DFT results

DFT-HSE06 run on scandium ruthenium telluride (Sc₆RuTe₂) (#157), Hf dopant on a Sc site (Hf_{Sc}) (11-fold site), 1/18 substitution (remark: doubtful: the cells may differ in a second way, such as a distortion that only some of them made, so their differences needn't come from the stated change) finished: energy of substitution = 0.6 eV
OFR2 run on La-Au-Al compound La₂AuAl₇ (#99) finished: electronic DOS in a window of about ±0.4 eV centered on the Fermi energy = 0.382 states/eV per atom